| formula | space group | case | functional | remark | result |
|---|---|---|---|---|---|
| gallium arsenide | - | Ga-site Cu | r²SCAN | this charge state isn't settled | Q_Bader(Cu), q = 0 0.25 e |
| amorphous SiO2 with 4.1 OH per nm² | - | reaction O-[C3H9Si]* + Zr(NMe2)4 → O-Zr(NMe2)3* + [C3H9Si]NMe2 (Zr(NMe2)4 = tetrakis(dimethylamido)zirconium) at a full inhibitor layer of (dimethylamino)trimethylsilane (bound by SiMe3(NMe2) + H* → SiC3H9* + C2H7N; 2.8 per nm²), 1.45 nm² cell, gas at 10 Pa | transition-state theory on rev-vdW-DF2//r2SCAN+rVV10 | not checked against measurements; one patch of a glass that a learned potential made; the slab has a lower form; with estimated vibrations | log10(k/s⁻¹) from the adsorbed state at 250 °C -13.4 |
| NH2/NH-terminated amorphous Si3N4 (4.3 NH2/nm², 4.3 NH/nm²) | - | reaction N-H* + HfCp2Cl2 → N-Hf(C5H5)2Cl* + HCl (HfCp2Cl2 = dichlorobis(cyclopentadienyl)hafnium) at a full inhibitor layer of acetylacetone (enol) (bound by Hacac + NH2* → C5H7O2* + NH3; 3.4 per nm²), less one molecule per cell,, 1.16 nm² periodic slab model | optB88-vdW//r2SCAN+rVV10 | not checked against measurements; its edge-sharing tetrahedra may be unusually reactive; one patch of a glass that a learned potential made; the slab has a lower form | E(separated products) − E(separated reactants) 1.90 eV |
| aluminum-doped ZrO2, antipolar orthorhombic phase (Pbca), 6.25% of cation sites doped, 1.56% of oxygen sites vacant as compensation | - | in-plane lattice fixed to the polar phase's (111) plane at +1% biaxial strain, most stable orientation of this phase, one Zr30Al2O63 special quasirandom structure | r2SCAN+rVV10 | - | effective coordination number of aluminum 4.8; average bond length of Al 1.911 Å; effective coordination number of zirconium 6.7; average bond length of Zr 2.153 Å; effective coordination number of oxygen 3.3; average bond length of O 2.133 Å |
| amorphous InGaZnO4 of low density (5.53 g/cm³) | - | O atom (bonded to 1 In and 3 Zn; 3.32 Å from the defect) at interstitial H (charge +1; as a hydroxyl; nearest metals In at 2.6 Å, In at 2.6 Å, Zn at 2.8 Å, Ga at 3.0 Å and Ga at 3.0 Å) | LAK on r2SCAN geometries | such values missed their lab check; a learned potential made the glass | oxygen-17 quadrupolar coupling C_Q 2.87 MHz |
| HfZrO4 | Pc | Ga migration by the interstitial mechanism, an ordered alloy, path: the lowest for long-range travel along one line, charge +3 | PBEsol | a rival form or path lies close; not checked against measurements | ΔV_m (> 0 if the migration barrier rises under compression) -1.7 Å3; slope of migration energy vs. tensile biaxial strain in the (001) plane 35 meV/%; strain derivative of the migration barrier for uniaxial stress along [100] (tensile strain positive) -5 meV/% |
| gaseous In(dmae) | - | name: (2-dimethylaminoethoxo)indium | ωB97M-V without VV10//ωB97X-D3(BJ) | not checked against measurements | static electronic polarizability (α_xx + α_yy + α_zz)/3 16.2 Å3 |
| bare Ru(0001) | - | reaction Ru(tmm)(CO)3 → C7H5O3Ru* + H* (by C-H scission; Ru(tmm)(CO)3 = tricarbonyl(trimethylenemethane)ruthenium) at a full inhibitor layer of benzaldehyde (bound by benzaldehyde → C7H5O* + ½ H2; 2.5 per nm²), less one molecule per cell,, 1.57 nm² cell, gas at 10 Pa | transition-state theory on r2SCAN+rVV10 | not checked against measurements; assumes that the H is carried off; with estimated vibrations | log10 of the net rate per site in s⁻¹ at 150 °C, for this reaction in the absence of competing ones 3.4; log10 of the net rate per site in s⁻¹ at 250 °C, for this reaction in the absence of competing ones 2.5; log10 of the net rate per site in s⁻¹ at 350 °C, for this reaction in the absence of competing ones 2.0 |
| (0001) LaF3 surface | - | reaction La* + 3 F* + NH3(g) → La vacancy + LaF3(NH3)(g) at a top La atom (originally bonded to 9 F), in-plane supercell area: 1.33 nm2 | r2SCAN+rVV10 | not checked against measurements | energy of the overall reaction per atom removed 5.35 eV |
| anatase (titanium dioxide) | - | Ti-site Cu, charge -1, spin 1, about D2d symmetry, nucleus: Cu with 6 O at 1.96 to 1.99 Å, part of the defect and with the most spin | HSE06 | transition-metal guests' couplings missed their lab check; much of the isotropic part may be the PAW potential's error; the orbital term is left out, and may be large | ⁶³Cu isotropic hyperfine constant -271 MHz |
| gas-phase dissociative electron attachment e⁻ + SeMe(SMe) → Se(SMe)⁻ + CH3 | - | - | r2SCAN-D4//ωB97X-D3(BJ) | not checked against measurements | thermodynamic energy threshold E_thr at 0 K 0.34 eV |
| β-gallium oxide | - | complex of interstitial H and an O vacancy defect, charge +1, at a 3-fold site of O, Cs symmetry, local vibrational mode: the only one, mainly a stretch of Ga-H | r²SCAN | the H fills the vacancy | proportion of the vibrational mode's kinetic energy localised on the hydrogen of the defect 0.99 |